Simulation summary

When tetragonal O2Si (I41/amd, #141) is calculated with r2SCAN+D3(BJ) (remark: doubtful: it includes the strain energy of another functional's geometry), the energy relative to the P3221 phase is 175.4 meV per atom.

When zinc blende HgTe is calculated with DFT-PBEsol, the energy relative to the P3221 phase is -44.90 meV per atom.

When α-PbO2-type GeO2 (Pbcn, #60) is calculated with MACE-MPA-0 (machine-learned potential), the energy relative to the P3221 phase is 40.85 meV per atom.

We ran PBEsol+D3(BJ) on tetragonal AlBiO4 (I-4, #82) (remark: doubtful: it includes the strain energy of another functional's geometry) and found that its energy relative to the P3221 phase is 54.59 meV per atom.

When trigonal Se (P3121, #152) is calculated with PET-MAD-S 1.6 (machine-learned potential) (remark: doubtful: it includes the strain energy of another functional's geometry), the energy relative to the P3221 phase is -0.41 meV per atom.